BeZn₂SeTeS (Cm); DFT-LDA (remark: doubtful: it includes the strain energy of another functional's geometry); ΔH_mix relative to BeZn₂SeTe₂ (P3m1) and BeZn₂SeS₂ (P3m1) 19.67 meV atom⁻¹